non-crystalline In2O3, O atom (bonded to 4 In; 2.66 Å from the defect) at an O vacancy holding one H (charge +1; as H on metal; the missing O was bonded to 3 In; nearest metals In at 2.3 Å, In at 2.7 Å, In at 2.8 Å, In at 2.8 Å and In at 3.6 Å)
functional: HSE06 on r2SCAN geometries
remark: such values missed their lab check; a learned potential made the glass
quadrupole coupling C_Q of ¹⁷O: 2.38 MHz

W(110) (clean surface), reaction HfCl4 → HfCl3* + Cl* at a full inhibitor layer of 1-hexene (bound by BuCHCH2 → C6H11* + ½ H2; 3.4 per nm²), less one molecule per cell,, 1.48 nm² surface unit cell
functional: r2SCAN+rVV10
remark: the inhibitors move aside, over an unknown barrier
Bader charge of the reacting Hf atom at the transition state: 2.07 e
Bader charge of the reacting Cl atom at the transition state: -0.68 e

CaNi2Si2 in I4/mmm, r2SCAN structure
functional: DFT-PBEsol
mean Fermi velocity: 5.63 ×10⁵ m/s

WC-type TaN, Ta vacancy complexed with a Ge substitutional on Ta, lowest-energy structure on the migration pathway
functional: RPBE
remark: a rival form or path lies close; not checked against measurements
lowest principal value of the elastic dipole (positive if it expands the crystal): -11.4 eV
middle principal value of the elastic dipole (positive if it expands the crystal): 0.4 eV
highest principal value of the elastic dipole (positive if it expands the crystal): 0.4 eV

a-InGaZnO (In:Ga:Zn = 1:4:1), O atom (bonded to 1 In and 2 Ga; 3.00 Å from the defect) at interstitial H (charge +1; as a hydroxyl; nearest metals Ga at 2.5 Å, Ga at 2.5 Å, Ga at 2.7 Å, Ga at 2.7 Å and Ga at 2.8 Å)
functional: LAK on r2SCAN geometries
remark: such values missed their lab check; a learned potential made the glass
quadrupole coupling C_Q of ¹⁷O: 5.18 MHz

a-Si3N4 with 4.3 NH2/nm² and 4.3 NH/nm², reaction N-H* + MoCl5 → N-MoCl4* + HCl at a full inhibitor layer of 1,2-ethanedithiol (bound by ethanedithiol + NH2* → C2H5S2* + NH3; 3.4 per nm²), less one molecule per cell,, 1.16 nm² surface unit cell
functional: optB88-vdW//r2SCAN+rVV10
remark: not checked against measurements; its edge-sharing tetrahedra may be unusually reactive; one patch of a glass that a learned potential made; the reference layer relaxed to a lower form; the slab has a lower form
reaction energy (from the separated reactants to the adsorbed products): -0.52 eV

second transition state in the aqueous cleavage of the Si-N bond of Si(NH2)2F-NH2 (a cluster model of silicon nitride) by acid hydrolysis with H3O⁺, 3 further explicit waters, etchant at 1 mol/L, associative path; at this point: H transfer
functional: B3LYP-D4/C-PCM
Si-N distance (bond to the leaving group): 1.978 Å
magnitude of the imaginary frequency: 569 cm-1

gas-phase reaction GaHI2 → GaHI + I
functional: ωB97M-V//PBE0-D3(BJ)
remark: not checked against measurements
bond dissociation enthalpy at 298 K: 280.4 kJ/mol
Gibbs energy of reaction at 298 K and 1 bar: 240 kJ/mol
Gibbs energy of reaction at 500 K and 1 bar: 212 kJ/mol
Gibbs energy of reaction at 700 K and 1 bar: 184 kJ/mol

wurtzite AlN with 8.33% Gd on the cation sublattice, (0001) epitaxial film, 0% biaxial strain, alloy modeled by one Al44Gd4N48 SQS
functional: r2SCAN+rVV10
remark: this method missed its lab check
electromechanical coupling kt²: 7.9 %

a-HfO2 with an OH site density of 6.7 sites/nm², reaction Ru(tmm)(CO)3 → Ru(tmm)(CO)2* + CO (Ru(tmm)(CO)3 = tricarbonyl(trimethylenemethane)ruthenium) at a full inhibitor layer of bis(dimethylamino)dimethylsilane (bound by SiMe2(NMe2)2 + H* → SiC4H12N* + C2H7N; 1.7 per nm²), less one molecule per cell,, 1.19 nm² surface unit cell
functional: r2SCAN+rVV10
remark: a spectator ligand has slipped on or left its metal; one patch of a glass that a learned potential made
Bader charge of the reacting O atom at the transition state: -1.35 e
Bader charge of the reacting Ru atom at the transition state: 0.94 e
Bader charge of the reacting C atom at the transition state: 1.15 e

peroxo species hosting self-trapped holes (charge state +2) in amorphous In-Ga-Zn-O (cation composition 2:1:2), on atoms within a few Å of an O site at the top of the valence band, originally bonded to Ga at 1.90 Å, Zn at 1.94 Å, Zn at 2.04 Å, In at 2.11 Å
functional: HISS
remark: a learned potential made the glass; not checked against measurements, and a related check on crystals missed; a single hole may be bound too weakly; one site in one model; includes a lasting rearrangement of the glass
effective correlation energy U: -0.97 eV

free-standing ZrO2 slab (parent phase: polar orthorhombic Pca21, orientation: (111), cation layers: 5), polar direction c, 46 Å² surface cell with 1 H⁺ attached to the negative face and 1 Cl⁻ to the positive face
functional: r2SCAN on r2SCAN+rVV10 geometries
remark: not checked against measurements
surface energy (mean of both faces, relative to the crystal and free HCl at 0 K): 0.90 J/m²
energy relative to the bulk monoclinic (P21/c) phase and free HCl at 0 K: 307.8 meV per cation
energy of the crystal that it was cut from relative to the bulk monoclinic (P21/c) phase: 50.0 meV per cation
energy change from the bare film (per pair of charges put on the faces, taking up HCl, negative if favorable): -2.546 eV

α-Sb2Te3, P substitutional on Sb, μi = μi(pure element) for every species
functional: r2SCAN+rVV10 with HSE06 band edges
remark: an unsure finite-size correction; not checked against measurements
formation energy with Fermi level in mid gap: 0.94 eV
most stable charge with Fermi level in mid gap: 0.00 e

Sr- and Ta-codoped o-ZrO2 (Pca2₁), Sr at 3.12% and Ta at 6.25% of the cation sublattice, σ = 0, Zr29Ta2SrO64 SQS (one configuration), monodomain, direction 1 = longest axis, direction 3 = +P defined from the fluorite structure
functional: DFT-PBEsol
remark: not checked against measurements
piezoelectric constant e33: -1.54 C/m²
piezoelectric constant e31: -1.71 C/m²
piezoelectric constant e32: -1.75 C/m²
piezoelectric constant e15: -0.24 C/m²
piezoelectric constant e24: 0.82 C/m²

amorphous Ga2O3, O atom (bonded to 3 Ga; 3.78 Å from the defect) at interstitial H (charge +1; as a hydroxyl; nearest metals Ga at 2.4 Å, Ga at 2.5 Å, Ga at 3.0 Å, Ga at 3.3 Å and Ga at 3.4 Å)
functional: HSE06 on r2SCAN geometries
remark: such values missed their lab check; a learned potential made the glass
quadrupole coupling C_Q of ¹⁷O: 4.69 MHz

gaseous ScCl3(CO), name: carbonyltrichloroscandium
functional: ωB97M-V without VV10//ωB97X-D3(BJ)
remark: not checked against measurements
mean static electronic polarizability: 13.2 Å³

gaseous HfCl4(CO), name: carbonyltetrachlorohafnium
functional: ωB97X-D3(BJ)
largest Cl-Hf-Cl angle: 116 degrees

intermediate in the aqueous cleavage of the Si-N bond of Si(OH)3-NHSiH3 (a cluster model of silicon nitride) by H2SO4, 3 further explicit waters, etchant at 1 mol/L, its parts already together, associative path; at this point: adduct
functional: B3LYP-D4/C-PCM
Si-N distance (bond to the leaving group): 1.962 Å

Si2N2O in Cmc21, vacancy of O next to a vacancy of Si, charge -1, spin 1/2, about C1 symmetry, nucleus: N with 2 Si at 1.63 Å, 3.05 Å from the atom with the most spin
functional: DFT-HSE06
isotropic ¹⁴N hyperfine coupling a: 10.6 MHz
axial ¹⁴N hyperfine coupling b (A∥ = a + 2b): 1.99 MHz
net spin on the atom (in its Voronoi cell): 0.039 electrons
net s spin on the atom (in its PAW sphere): 0.004 electrons
net p spin on the atom (in its PAW sphere): 0.026 electrons

gaseous SiI3, name: triiodosilyl radical
functional: B2GP-PLYP-D3(BJ)//ωB97X-D3(BJ)
remark: not checked against measurements
vertical ionization energy: 7.91 eV
vertical electron affinity: 2.25 eV
adiabatic electron affinity: 3.16 eV
anion vertical detachment energy: 3.59 eV

a-InGaZnO (In:Ga:Zn = 4:2:3), In atom (neighbours O at 2.04, 2.05, 2.07 and 2.08 Å; nearest metal Ga at 3.27 Å; 4.55 Å from the defect) at an O vacancy (charge +1; the missing O was bonded to 1 In, 1 Ga and 2 Zn; nearest metals Ga at 1.7 Å, Zn at 2.1 Å, Zn at 2.2 Å, In at 2.4 Å and Zn at 3.5 Å)
functional: DFT-r2SCAN
remark: a learned potential made the glass; this form is never the stable one in HSE06
net s spin on the atom (in its PAW sphere): 0.003 electrons
net p spin on the atom (in its PAW sphere): 0.002 electrons
net d spin on the atom (in its PAW sphere): 0.000 electrons

oxidation of the Si-Si linkage in Si(OH)3-SiH3 (a molecular model of silicon) in aqueous media with Cl2 as the oxidant, microsolvated by 3 additional waters, 1 mol/L etchant, concerted oxidation
functional: ωB97M-V/SMD//B3LYP-D4
remark: this method missed its lab check
Gibbs energy barrier at 25 °C (largest rise from the reactants or any minimum reached first): 84.5 kJ/mol
log10 of the Eyring rate per bond in s⁻¹ (25 °C, 1 mol/L of etchant): -2.0
log10 of the second-order Eyring rate constant per bond in L mol⁻¹ s⁻¹ (25 °C, dilute limit): -2.0

the gas-phase reaction Al(CH3CH(CH2)CH3)Cl2 → AlHCl2 + CH3C(CH2)CH3
functional: CCSD(T)//PBE0-D3(BJ)
remark: the same calculation in ωB97M-V missed its lab check on main-group barriers
activation enthalpy at 298 K (one step): 123.6 kJ/mol

B at the symmetric Σ11 (113)[1-10] tilt GB in face-centered cubic Cu, interstitial impurity, 1.18 impurity atoms per nm²
functional: LAK + Landauer transport
remark: the same calculation in r2SCAN missed its lab check on pure metals' clean boundaries; may not be converged
specific resistance added to the clean boundary's: 0.0907 fΩ m²
specific resistance: 0.158 fΩ m²
mean electron reflection probability: 15.1 %
Landauer conductance per area: 0.9602 ×10¹⁵ S/m²

polar orthorhombic Hf0.5Zr0.5O2 (space group Pca2_1) with 6.25% of the cations replaced by Ga and 3.12% of the anions replaced by F, stress-free, one SQS (Hf15Zr15Ga2O62F2), homogeneous switching, polar layers become spacers and spacers become polar
functional: r2SCAN+rVV10
remark: another path to the same state is lower
volume per cation site (at the transition state): 35.25 Å³
theoretical band gap (at the transition state): 5.01 eV

bare, unpassivated (101) surface of the anatase polymorph of TiO2, surface Ti atom (bonded to 5 O, and to Cl of the adsorbate; 0.4 Å below the adsorbate-free surface's top heavy atom) beside reacted SiMe3Cl (split into C3H9Si (on O) and Cl (on Ti)), surface coverage 0.86 nm⁻²
functional: PBEsol ΔSCF on r2SCAN+rVV10 geometries
remark: its lab check passed, but had no case like this; its calibration, in a metal, may not carry over; other products may be lower; less sure for a transition metal in a compound
core-level Ti 2p3/2 binding energy (from the vacuum level of the adsorbate-free surface, calibrated to one measured line): 462.92 eV

first intermediate in the aqueous cleavage of the Si-C bond of Si(CH2SiH3)2(OH)-CH2SiH3 (a cluster model of SiC or SiCO) by HF, 3 further explicit waters, etchant at 1 mol/L, dissociative path; at this point: with the bond whole
functional: B3LYP-D4/C-PCM
Si-C distance (bond to the leaving group): 2.484 Å

interstitial C at the coincidence interface of tetragonal MoSi2(110) with two sheets of graphene, one solute atom per 0.71 nm², matched at 4:13 surface cells, rotated by 13.9°, graphene strained by 2.1% and 1.8%
functional: RPBE+D4
remark: the same calculation in r2SCAN missed its lab check; an idealized interface, with no sites tried inside the graphene
Rice-Wang change in the work of separation per solute atom (negative if embrittling) (solute on the MoSi2 fracture surface): -0.30 eV

amorphous ternary oxide containing indium and gallium in a mole ratio of 1 to 2, O atom (bonded to 2 Ga; to 1 In and 2 Ga without the defect; 1.58 Å from the defect) at interstitial H (charge +1; as a hydroxyl; nearest metals Ga at 2.3 Å, In at 2.5 Å, Ga at 2.7 Å, Ga at 2.8 Å and In at 3.1 Å)
functional: LAK on r2SCAN geometries
remark: such values missed their lab check; a learned potential made the glass
quadrupole coupling C_Q of ¹⁷O: -5.15 MHz

rutile SnO2 in P42/mnm, Al on Sn's site next to a vacancy of O, in its lowest form at each charge
functional: DFT-HSE06
remark: its two charges lie on unlike sites or axes; not checked against measurements
transition level above valence band (+2/+1): 0.08 eV
pressure coefficient of the transition level's height above the valence band (+2/+1): -9 meV/GPa
pressure coefficient of the transition level's depth below the conduction band (+2/+1): 64 meV/GPa

aqueous cleavage of the Si-Si bond of SiH(NH2)2-SiH3 (a cluster model of silicon-rich nitride) by HF2⁻, associative pathway, 3 additional explicit waters, etchant concentration 1 mol/L
functional: ωB97M-V/C-PCM//B3LYP-D4
remark: this method missed its lab check; probably overstates the barrier, as another protonated group would leave first
Gibbs energy barrier at 25 °C (largest rise from the reactants or any minimum reached first): 53.8 kJ/mol
log10 of the Eyring rate per bond in s⁻¹ (25 °C, 1 mol/L of etchant): 3.4

dissociative ionization of gas-phase SOBr2 by electron impact to give SOBr⁺ + Br + 2e⁻
functional: B2GP-PLYP-D3(BJ)//ωB97X-D3(BJ)
remark: not checked against measurements
thermochemical threshold energy at 0 K: 10.91 eV